DFT results

r2SCAN gives tetragonal SrCdF4 [P4/mmm] an atomic volume of 14.5 A^3/atom.
PBE predicts that the (010) surface of MgSiP2 [Pna21] (12.1 Å film) has a conduction band minimum below the vacuum level of 3.93 eV.
SevenNet-l3i5 (machine-learned potential) gives monoclinic Au3CuSn4 [C2/m] a lowest zone-center optical phonon frequency (negative if imaginary) of 31.08 1/cm.
PBEsol gives the (100) surface of Li3AlGa2O6 [C2/m] (4.2 Å film) a surface energy per unit area of 2.34 J m⁻².